Simulation summary

Crystal & Theory & Remark & Adsorption energy from the free atom (negative if bound) [eV] \\
\hline
adsorbed Al monomer on Cu(110) stretched biaxially by 1.5% & PBEsol & the same calculation in r2SCAN+rVV10 missed its lab check on metal adatoms & -4.162 \\
H₁/h-BN monolayer (single adatom) & HSE06+D3(BJ)//r2SCAN+rVV10 & not checked against measurements & -0.026 \\
a single Zn adatom on Ag(100) & RPBE & the same calculation in r2SCAN+rVV10 missed its lab check on metal adatoms & -0.556 \\
Mn adatom on Pd(111) & r2SCAN+rVV10 & this method missed its lab check on metal adatoms; the slab's magnetism may be an artefact & -3.829 \\
individual Ti atom on an uncovered MgO(100) substrate & PBEsol & the same calculation in r2SCAN+rVV10 missed its lab check on metal adatoms & -1.926 \\
isolated Ir adatom on Pt(111) under 3% biaxial compressive strain & RPBE & the same calculation in r2SCAN+rVV10 missed its lab check on metal adatoms & -3.957 \\
isolated Ag adatom on Ni(111) under 1.5% biaxial compressive strain & r2SCAN+rVV10 & this method missed its lab check on metal adatoms & -2.797 \\
Mo/Ru(0001) (single Mo adatom, 0.25 ML I) & RPBE & the same calculation in r2SCAN+rVV10 missed its lab check on metal adatoms; the added element's arrangement is assumed & -4.279 \\
Al₁ on bare anatase TiO2(101) & PBEsol & the same calculation in r2SCAN+rVV10 missed its lab check on metal adatoms; the adatom is metastable, as it's lower once it enters or rearranges the surface; it lies within the top layers, so is no ordinary adatom & -4.698 \\
a single Mg adatom on TiN(111), with a full layer of O in the places of the next N & RPBE & the same calculation in r2SCAN+rVV10 missed its lab check on metal adatoms; an idealized termination & -2.040 \\
Zr/θ-TaN(0001) (single adatom, clean Ta-terminated surface) & r2SCAN+rVV10 & this method missed its lab check on metal adatoms; the program warned about an electronic state; the slab's magnetism may be an artefact & -6.283 \\
adsorbed Ni monomer on Mo(110) stretched biaxially by 1.5% & RPBE & the same calculation in r2SCAN+rVV10 missed its lab check on metal adatoms & -4.104 \\
Pb adatom on Ti(0001) & r2SCAN+rVV10 & this method missed its lab check on metal adatoms & -4.046 \\
Nb on 1L 1T-HfS2 (one adsorbed atom) & HSE06+D3(BJ)//r2SCAN+rVV10 & the same calculation in r2SCAN+rVV10 missed its lab check on metal adatoms & -4.679 \\
single adatom of Pb on a one-layer-thick MoSe2 sheet & r2SCAN+rVV10 & this method missed its lab check on metal adatoms & -1.051 \\
individual N atom on an uncovered GaAs(110) substrate & r2SCAN+rVV10 & not checked against measurements; the adatom is metastable, as it's lower once it enters or rearranges the surface & -2.642 \\
Fe adatom on Hf(0001) & r2SCAN+rVV10 & this method missed its lab check on metal adatoms; the adatom is metastable, as it's lower once it enters or rearranges the surface; functionals disagree on its spin; the slab's magnetism may be an artefact & -3.976 \\
S on 1L 1T-PtSe2 (one adsorbed atom) & PBEsol & not checked against measurements & -2.404 \\
individual Pd atom on an uncovered ZrN(100) substrate & rev-vdW-DF2 & the same calculation in r2SCAN+rVV10 missed its lab check on metal adatoms; the program warned about an electronic state & -3.145 \\
single Fe atom adsorbed on the pristine β-Si3N4(0001) surface & rev-vdW-DF2 & the same calculation in r2SCAN+rVV10 missed its lab check on metal adatoms; the surface is metastable, as it has a lower form & -4.609 \\
Na on C(111) diamond fully capped with H (one per top C atom), single-adatom limit & r2SCAN+rVV10 & this method missed its lab check on metal adatoms & -0.166 \\
a single Mg adatom on Zr(0001) & r2SCAN+rVV10 & this method missed its lab check on metal adatoms; the slab's magnetism may be an artefact & -2.032 \\
Si adatom on W(211) & PBEsol & not checked against measurements & -6.610 \\
Zr adatom on Rh(100) & r2SCAN+rVV10 & this method missed its lab check on metal adatoms; the program warned about an electronic state & -8.022 \\